LiCrS2 (R3m) | r2SCANh | energy gap at the r²SCANh level: 2.28 eV | minimum direct gap minus fundamental gap from r2SCANh: 0.21 eV
AuCrGeS4 (P2/m) | r2SCANh | energy gap at the r²SCANh level: 1.17 eV | minimum direct gap minus fundamental gap from r2SCANh: 0.00 eV
NiCr2S4 (C2/m) | r2SCANh | energy gap at the r²SCANh level: 1.35 eV | minimum direct gap minus fundamental gap from r2SCANh: 0.15 eV
CrSI (Pmmn) | r2SCANh | energy gap at the r²SCANh level: 1.39 eV | minimum direct gap minus fundamental gap from r2SCANh: 0.16 eV